PBE0-D3(BJ) run on gaseous Hf(NEt2)(OMe)3 finished: magnitude of the dipole moment = 0.28 D, energy of the highest-lying occupied molecular orbital = -5.85 eV, calculated HOMO-LUMO energy gap = 5.61 eV, zero-point energy (ZPE) = 687.7 kJ/mol, standard molar entropy at 298 K = 627 J/(mol K), calculated harmonic wavenumber of the strongest IR absorption band = 1225 1/cm
ωB97X-D3(BJ) run on gaseous Sn(CH3)Cl finished: permanent electric dipole moment (μ) = 2.99 D
scalar-relativistic r²SCAN run on two-atom system of uncharged Mn and Tl in free space, lowest electronic state found, positive if the Tl end is positive finished: μ(R = 1.3 Å) = -0.47 D, μ(R = 1.4 Å) = -2.42 D, μ(R = 1.5 Å) = -0.77 D, μ(R = 1.6 Å) = -0.78 D, μ(R = 1.8 Å) = -0.88 D, μ(R = 2 Å) = -1.03 D
scalar-relativistic r²SCAN run on two-atom system of uncharged O and Ti in free space, lowest electronic state found, positive if the Ti end is positive finished: μ(R = 0.125 Å) = 4.65 D, μ(R = 0.15 Å) = 4.43 D, μ(R = 0.2 Å) = 3.92 D, μ(R = 0.25 Å) = 3.07 D, μ(R = 0.3 Å) = 1.63 D, μ(R = 0.35 Å) = -0.05 D
ωB97M-V without VV10//ωB97X-D3(BJ) run on gaseous MgH(NEtMe), name: (ethylmethylamido)hydridomagnesium finished: magnitude of the dipole moment = 0.99 D
scalar-relativistic r²SCAN run on two-atom system of uncharged Ca and Nb in free space, lowest electronic state found, positive if the Nb end is positive finished: μ(R = 2 Å) = -2.87 D, μ(R = 2.2 Å) = -1.00 D, μ(R = 2.4 Å) = -0.09 D
PBE0-D3(BJ) run on gaseous Zr(NMe2) (remark: a ground state's spin is unsure) finished: magnitude of the dipole moment = 1.49 D, energy of the highest-lying occupied molecular orbital = -4.13 eV, calculated HOMO-LUMO energy gap = 2.53 eV, zero-point energy (ZPE) = 211.8 kJ/mol, standard molar entropy at 298 K = 328 J/(mol K), calculated harmonic wavenumber of the strongest IR absorption band = 2988 1/cm
ωB97M-V without VV10//ωB97X-D3(BJ) run on gaseous Ti(NH2)3, name: triamidotitanium finished: magnitude of the dipole moment = 0.00 D
scalar-relativistic r²SCAN run on an isolated pair of neutral N and Au atoms, lowest electronic state found, positive if the Au end is positive finished: μ(R = 1.1 Å) = -0.68 D, μ(R = 1.2 Å) = 0.12 D, μ(R = 1.3 Å) = 0.81 D, μ(R = 1.4 Å) = 1.36 D, μ(R = 1.5 Å) = 1.74 D, μ(R = 1.6 Å) = 1.99 D
ωB97X-D3(BJ) run on gaseous RuO3(NH2NH)(OH) (remark: a species has a lower, rearranged form) finished: permanent electric dipole moment (μ) = 5.53 D
scalar-relativistic r²SCAN run on two-atom system of uncharged Mg and Sb in free space, lowest electronic state found, positive if the Sb end is positive finished: μ(R = 0.2 Å) = -1.67 D, μ(R = 0.25 Å) = -2.51 D, μ(R = 0.3 Å) = -0.49 D, μ(R = 0.35 Å) = 0.03 D, μ(R = 0.45 Å) = -1.61 D, μ(R = 0.5 Å) = -1.08 D
scalar-relativistic r²SCAN run on two-atom system of uncharged Ba and Ir in free space, lowest electronic state found, positive if the Ir end is positive finished: μ(R = 0.9 Å) = 0.90 D, μ(R = 1 Å) = -0.93 D, μ(R = 1.1 Å) = -2.63 D, μ(R = 1.2 Å) = -3.75 D, μ(R = 1.3 Å) = -4.35 D, μ(R = 1.4 Å) = -4.70 D